DFT results

transition-state theory on optB88-vdW//r2SCAN+rVV10 predicts that the reaction RuO4 → RuO3* + O* at a full inhibitor layer of butylphosphonic acid (bound by BuPO3H2 → PC4H10O3* + ½ H2; 5.7 per nm²) on bare Ru(0001) (1.57 nm² cell, gas at 10 Pa) (remark: not checked against measurements; each molecule is taken to wait as the bound ion; from a constrained structure, not a true saddle; includes a rearrangement of the surface; other bonds change too; the adsorbed precursor is ionized, so this holds only at about one per cell; the inhibitors move aside, over an unknown barrier; the reference layer relaxed to a lower form; the top may be a constrained point on the way into the layer; with estimated vibrations) has a log10(r_net / s⁻¹) per site at 150 °C, competing reactions neglected of -22.1, a log10(r_net / s⁻¹) per site at 250 °C, competing reactions neglected of -16.5 and a log10(r_net / s⁻¹) per site at 350 °C, competing reactions neglected of -13.7.
transition-state theory on rev-vdW-DF2//r2SCAN+rVV10 predicts that the reaction C2H3O2* + H* → AcOH at a full inhibitor layer of acetic acid (bound by AcOH + OH* → C2H3O2* + H2O; 3.4 per nm²) on amorphous SiO2 with 4.1 OH/nm² (lateral cell area: 1.45 nm²) (remark: r2SCAN+rVV10 missed its lab check on layers' densities and losses; one patch of a glass that a learned potential made; the loss may only thin the layer; the slab has a lower form) has a log10(r_net / s⁻¹) per site at 150 °C, competing reactions neglected of -2.1, a log10(r_net / s⁻¹) per site at 250 °C, competing reactions neglected of 0.8, a log10(r_net / s⁻¹) per site at 350 °C, competing reactions neglected of 2.8 and a log10(r_net / s⁻¹) per site at 450 °C, competing reactions neglected of 4.2.
transition-state theory on rev-vdW-DF2//r2SCAN+rVV10 gives the reaction Mo(cht)(CO)3 → Mo(cht)(CO)2* + CO (Mo(cht)(CO)3 = tricarbonyl(cycloheptatriene)molybdenum) at a full inhibitor layer of (dimethylamino)trimethylsilane (bound by SiMe3(NMe2) + H* → SiC3H9* + C2H7N; 2.7 per nm²), less one molecule per cell, on amorphous Al2O3 with 7.2 OH/nm² (1.11 nm² slab cell, gas phase at 10 Pa) (remark: not checked against measurements; an unconfirmed saddle; one patch of a glass that a learned potential made; the slab has a lower form; with estimated vibrations) a log10(r_net / s⁻¹) per site at 150 °C, competing reactions neglected of -14.0, a log10(r_net / s⁻¹) per site at 250 °C, competing reactions neglected of -11.9 and a log10(r_net / s⁻¹) per site at 350 °C, competing reactions neglected of -10.4.
transition-state theory on optB88-vdW//r2SCAN+rVV10 predicts that the reaction Mo(NMe2)4 → C8H23MoN4* + H* (by C-H scission; Mo(NMe2)4 = tetrakis(dimethylamido)molybdenum) at a full inhibitor layer of acetylacetone (enol) (bound by Hacac → C5H7O2* + ½ H2; 3.3 per nm²) on bare Mo(110) surface (1.54 nm² slab cell, gas phase at 10 Pa) (remark: not checked against measurements; a product has no bond to the surface, and might desorb; an unconfirmed saddle; assumes that the H is carried off; with estimated vibrations) has a log10(r_net / s⁻¹) per site at 150 °C, competing reactions neglected of -20.7, a log10(r_net / s⁻¹) per site at 250 °C, competing reactions neglected of -17.8 and a log10(r_net / s⁻¹) per site at 350 °C, competing reactions neglected of -15.8.
transition-state theory on optB88-vdW//r2SCAN+rVV10 gives the reaction WCl5 → WCl5* (in which the surface's Si-N bond parts) on non-crystalline Si3N4 with 4.3 surface NH2 and 4.3 surface NH per square nanometer (1.16 nm² slab cell, gas phase at 10 Pa) (remark: r2SCAN+rVV10 missed its lab check on sticking probabilities; includes a surface proton's move; its edge-sharing tetrahedra may be unusually reactive; one patch of a glass that a learned potential made; the product can fall back, so it assumes a further step that takes 1 s; the slab has a lower form; with estimated vibrations) a log10(r_net / s⁻¹) per site at 150 °C, competing reactions neglected of -6.2, a log10(r_net / s⁻¹) per site at 250 °C, competing reactions neglected of -5.1, a log10(r_net / s⁻¹) per site at 350 °C, competing reactions neglected of -4.3 and a log10(r_net / s⁻¹) per site at 450 °C, competing reactions neglected of -3.9.
transition-state theory on HSE06-D3(BJ)//r2SCAN+rVV10 gives the reaction O-[C3H9Si]* + HfCl4 → O-HfCl3* + [C3H9Si]Cl at a full inhibitor layer of (dimethylamino)trimethylsilane (bound by SiMe3(NMe2) + H* → SiC3H9* + C2H7N; 3.4 per nm²) on amorphous InGaZnO4 with 6.9 OH/nm² (1.16 nm² slab cell, gas phase at 10 Pa) (remark: not checked against measurements; one patch of a glass that a learned potential made; the slab has a lower form; with estimated vibrations) a log10(r_net / s⁻¹) per site at 150 °C, competing reactions neglected of -19.5, a log10(r_net / s⁻¹) per site at 250 °C, competing reactions neglected of -16.2 and a log10(r_net / s⁻¹) per site at 350 °C, competing reactions neglected of -13.9.
transition-state theory on rev-vdW-DF2//r2SCAN+rVV10 predicts that the reaction Hf(MeCp)2Me(OMe) → C14H19HfO* + H* (by C-H scission; Hf(MeCp)2Me(OMe) = methoxo(methyl)bis(methylcyclopentadienyl)hafnium) at a full inhibitor layer of butanal (bound by butanal → C4H7O* + ½ H2; 4.0 per nm²), less one molecule per cell, on bare W(110) surface (1.48 nm² slab cell, gas phase at 10 Pa) (remark: not checked against measurements; assumes that the H is carried off; with estimated vibrations) has a log10(r_net / s⁻¹) per site at 150 °C, competing reactions neglected of -5.8, a log10(r_net / s⁻¹) per site at 250 °C, competing reactions neglected of -5.5 and a log10(r_net / s⁻¹) per site at 350 °C, competing reactions neglected of -5.3.
transition-state theory on optB88-vdW//r2SCAN+rVV10 predicts that the reaction MoO2Cl2 → MoO2Cl* + Cl* at a full inhibitor layer of butylamine (bound by BuNH2 → C4H10N* + ½ H2; 5.6 per nm²) on TiN(100) (clean surface) (1.78 nm² slab cell, gas phase at 10 Pa) (remark: not checked against measurements; from a constrained structure, not a true saddle; the inhibitors move aside, over an unknown barrier; the rate leaves out the wait in a deeper state, so may be far too fast; the top may be a constrained point on the way into the layer; with estimated vibrations) has a log10(r_net / s⁻¹) per site at 250 °C, competing reactions neglected of -0.6, a log10(r_net / s⁻¹) per site at 400 °C, competing reactions neglected of -0.6 and a log10(r_net / s⁻¹) per site at 550 °C, competing reactions neglected of -0.5.
transition-state theory on optB88-vdW//r2SCAN+rVV10 gives the reaction Hf(NMe2)4 → HfC8H24N4(H)* (in which the surface's O-H bond parts, with what it took from the surface in brackets; Hf(NMe2)4 = tetrakis(dimethylamido)hafnium) at a full inhibitor layer of ethanol (bound by EtOH + OH* → C2H5O* + H2O; 5.9 per nm²), less one molecule per cell, on amorphous HfO2 with 6.7 OH per nm² (1.19 nm² cell, gas at 10 Pa) (remark: not checked against measurements; a product has no bond to the surface, and might desorb; one patch of a glass that a learned potential made; the product can fall back, so it assumes a further step that takes 1 s; with estimated vibrations) a log10(r_net / s⁻¹) per site at 150 °C, competing reactions neglected of -17.2, a log10(r_net / s⁻¹) per site at 250 °C, competing reactions neglected of -17.9 and a log10(r_net / s⁻¹) per site at 350 °C, competing reactions neglected of -18.4.
transition-state theory on optB88-vdW//r2SCAN+rVV10 gives the reaction Si-H* + Ru(tmm)(CO)3 → Si-Ru(CO)3(tmm·H)* (Ru(tmm)(CO)3 = tricarbonyl(trimethylenemethane)ruthenium) at a full inhibitor layer of butylphosphonic acid (bound by BuPO3H2 + H* → PC4H10O3* + H2; 5.1 per nm²) on Si(100) (2×1) reconstructed surface with every dimer atom capped by one H (1.18 nm² slab cell, gas phase at 10 Pa) (remark: not checked against measurements; a surface atom is drawn up, over an unknown barrier; from a constrained structure, not a true saddle; its electronic state is in doubt; other bonds change too; the final products' energy is unknown; with estimated vibrations) a log10(r_net / s⁻¹) per site at 150 °C, competing reactions neglected of -62.5, a log10(r_net / s⁻¹) per site at 250 °C, competing reactions neglected of -50.4 and a log10(r_net / s⁻¹) per site at 350 °C, competing reactions neglected of -42.2.
transition-state theory on optB88-vdW//r2SCAN+rVV10 predicts that the reaction [C4H9S]* + MoO2Cl2 → Cl* + [C4H9S]MoO2Cl at a full inhibitor layer of butanethiol (bound by BuSH + OH* → C4H9S* + H2O; 2.7 per nm²), less one molecule per cell, on amorphous TiO2 with 4.1 OH/nm² (1.46 nm² slab cell, gas phase at 10 Pa) (remark: not checked against measurements; no saddle was found; one patch of a glass that a learned potential made; the adsorbed product is only the whole precursor, with a bridging ligand; the products lie above the transition state; with estimated vibrations) has a log10(r_net / s⁻¹) per site at 250 °C, competing reactions neglected of 4.1, a log10(r_net / s⁻¹) per site at 400 °C, competing reactions neglected of 4.1 and a log10(r_net / s⁻¹) per site at 550 °C, competing reactions neglected of 4.1.
transition-state theory on r2SCAN+rVV10 gives the reaction Ru(tmm)(CO)3 → Ru(tmm)(CO)2* + CO (Ru(tmm)(CO)3 = tricarbonyl(trimethylenemethane)ruthenium) at a full inhibitor layer of 3-hexyne (bound by hexyne + H* → C6H11*; 3.0 per nm²), less one molecule per cell, on hydroxylated monoclinic ZrO2 (-111) surface with a bridging OH density of 4.5 nm⁻² (1.33 nm² slab cell, gas phase at 10 Pa) (remark: not checked against measurements; an unconfirmed saddle; the reference layer relaxed to a lower form; the separated products may be too high; with estimated vibrations) a log10(r_net / s⁻¹) per site at 150 °C, competing reactions neglected of -19.0, a log10(r_net / s⁻¹) per site at 250 °C, competing reactions neglected of -15.5 and a log10(r_net / s⁻¹) per site at 350 °C, competing reactions neglected of -13.1.
transition-state theory on rev-vdW-DF2//r2SCAN+rVV10 gives the reaction Hf(NMe2)4 → Hf(NMe2)3* + NMe2* (Hf(NMe2)4 = tetrakis(dimethylamido)hafnium) at a full inhibitor layer of hexafluoroacetylacetone (enol) (bound by Hhfac → C5HO2F6* + ½ H2; 2.7 per nm²), less one molecule per cell, on bare Cu(111) surface (1.48 nm² slab cell, gas phase at 10 Pa) (remark: not checked against measurements; the inhibitors move aside, over an unknown barrier; the product can fall back, so it assumes a further step that takes 1 s; with estimated vibrations) a log10(r_net / s⁻¹) per site at 150 °C, competing reactions neglected of -27.9, a log10(r_net / s⁻¹) per site at 250 °C, competing reactions neglected of -26.1 and a log10(r_net / s⁻¹) per site at 350 °C, competing reactions neglected of -24.9.
transition-state theory on HSE06-D3(BJ)//r2SCAN+rVV10 predicts that the reaction O-H* + Ru(EtCp)2 → O-Ru(EtCp)* + EtCpH (Ru(EtCp)2 = bis(ethylcyclopentadienyl)ruthenium) at a full inhibitor layer of acetic acid (bound by AcOH + OH* → C2H3O2* + H2O; 3.9 per nm²), less one molecule per cell, on amorphous Ta2O5 with 4.7 OH/nm² (1.27 nm² slab cell, gas phase at 10 Pa) (remark: not checked against measurements; no saddle was found; one patch of a glass that a learned potential made; other bonds change too; the products lie above the transition state; the slab has a lower form; with estimated vibrations) has a log10(r_net / s⁻¹) per site at 150 °C, competing reactions neglected of -14.5, a log10(r_net / s⁻¹) per site at 250 °C, competing reactions neglected of -8.3 and a log10(r_net / s⁻¹) per site at 350 °C, competing reactions neglected of -5.8.
transition-state theory on r2SCAN+rVV10 predicts that the reaction HfCp(NMe2)3 → Hf(C5H5)(NMe2)2* + NMe2* (with further changes of bonds; HfCp(NMe2)3 = (cyclopentadienyl)tris(dimethylamido)hafnium) on Cu2O(100) with 5.6×10¹⁴ cm⁻² bridging OH (copper native oxide model) (1.43 nm² slab cell, gas phase at 10 Pa) (remark: this method missed its lab check on sticking probabilities; a lower path may exist; other bonds change too; the product can fall back, so it assumes a further step that takes 1 s; with estimated vibrations) has a log10(r_net / s⁻¹) per site at 150 °C, competing reactions neglected of 2.5, a log10(r_net / s⁻¹) per site at 250 °C, competing reactions neglected of 1.2, a log10(r_net / s⁻¹) per site at 350 °C, competing reactions neglected of -0.8 and a log10(r_net / s⁻¹) per site at 450 °C, competing reactions neglected of -3.0.
transition-state theory on rev-vdW-DF2//r2SCAN+rVV10 gives the reaction O-[C3H9Si]* + HfCl4 → O-HfCl3* + [C3H9Si]Cl at a full inhibitor layer of (dimethylamino)trimethylsilane (bound by SiMe3(NMe2) + H* → SiC3H9* + C2H7N; 2.7 per nm²), less one molecule per cell, on amorphous WO3 with 4.1 OH per nm² (a model of tungsten's native oxide) (1.46 nm² cell, gas at 10 Pa) (remark: not checked against measurements; one patch of a glass that a learned potential made; with estimated vibrations) a log10(r_net / s⁻¹) per site at 150 °C, competing reactions neglected of -14.1, a log10(r_net / s⁻¹) per site at 250 °C, competing reactions neglected of -11.6 and a log10(r_net / s⁻¹) per site at 350 °C, competing reactions neglected of -9.8.